compound  space group  case  theory  work function φ [eV]
SrAuP  I-4m2  (100) surface, 8.6 Å film  TASK  2.1
ZrCuSi  Pnma  (001) surface, 3.6 Å film  r2SCAN+SOC  3.4
Hf3Se2  -  neutral Hf vacancy defect (10-fold site) in a sheet, 20-atom host supercell  DFT (PBEsol)  4.3
trigonal Hf2Ta2CN3  No. 164  (11-20) face, 7.7 Å slab  DFT (PBEsol)  4.2
Mg2Zr2Zn  -  thin (001)-oriented layer, film thickness ~10 Å, plane indexed on the ordered lattice  optB88-vdW  3.1
tetragonal MgAgCu2  No. 119  (100) face, 7.7 Å slab  MGGAC  4.1
monoclinic Pd8AgGa2  No. 12  (110) face, 7.6 Å slab  hybrid DFT (HSE06)  4.6
cubic Pd2P  No. 225  (111) face, 19.6 Å slab  DFT (r2SCAN)  4.4
tetragonal Zr5TiZn4  No. 123  (110) face, 4.6 Å slab  optB88-vdW  4.1
tetragonal CaY2Pd  No. 123  (110) face, 10.0 Å slab  TM  3.0
trigonal PdNi5  No. 164  (10-10) face, 11.0 Å slab  DFT (r2SCAN)  4.7
LaZn2As2  -  thin (10-11)-oriented layer, thickness: approx. 10 Å, indexing: ordered cell, substitution: Li for outermost Zn  DFT (r2SCAN)  2.5
monoclinic BaAu4As2  No. 12  (100) face, 12.0 Å slab  hybrid DFT (HSE06)  3.9
tetragonal FeCo5Ni2  No. 139  (100) face, 8.7 Å slab  DFT (r2SCAN)  4.5
hexagonal Ti2Co3Si  No. 194  (10-10) face, 4.1 Å slab  hybrid DFT (HSE06)  4.1
orthorhombic Pt3Si  No. 62  (100) face, 5.5 Å slab  hybrid DFT (HSE06)  5.0
tetragonal LaPdGeN  No. 129  (100) face, 7.9 Å slab  DFT (PBEsol)  3.0
orthorhombic Au3In2Sb  No. 63  (010) face, 11.1 Å slab  r2SCAN+SOC  4.3
Ti5WMn4  P4/mmm  (110) surface, 6.3 Å film  DFT (PBEsol)  4.7
orthorhombic TaRuSi  No. 62  (010) face, 5.8 Å slab  DFT (PBEsol)  4.8
tetragonal V3Cr2Ru  No. 123  (110) face, 4.1 Å slab  hybrid DFT (HSE06)  4.6
orthorhombic Y2CuSe  No. 63  (100) face, 3.9 Å slab  vdW-DF3-opt1  3.1
cubic MgNbCo2  No. 225  (110) face, 10.6 Å slab  DFT (r2SCAN)  4.3
Sr2PdIn2  -  thin (001)-oriented layer, thickness: approx. 11 Å, indexing: ordered cell, substitution: Sn for outermost In  hybrid DFT (HSE06)  3.3